[r2SCAN] Rh (fcc) sigma-7 (321)[-111] symmetric tilt grain boundary with N solute, A = 0.81 nm² per solute (remark: only its sign was checked against measurements; the host has moments that may be an artifact): Rice-Wang change in work of separation per solute atom, solute left in its as-cleaved position (negative if embrittling) = -1.18 eV, change in work of separation per area, solute retained at the site exposed by cleavage = -0.23 J m-2